| Crystal | System | Theory | Remark | Isotropic hyperfine coupling constant of ¹⁷⁷Hf [MHz] | Axial part (A∥ − A$_{iso}$)/2 of the ¹⁷⁷Hf hyperfine tensor [MHz] |
|---|---|---|---|---|---|
| baddeleyite-type HfO$_2$ | complex of tantalum replacing hafnium and a hydrogen interstitial, charge -1, spin 1/2, about C1 symmetry, nucleus: Hf with 7 O at 2.06 to 2.23 Å, 3.95 Å from the atom with the most spin | hybrid DFT (HSE06) | hardly checked against measurements for such a metal; the isotropic part lacks core polarization | 6.55 | 0.41 |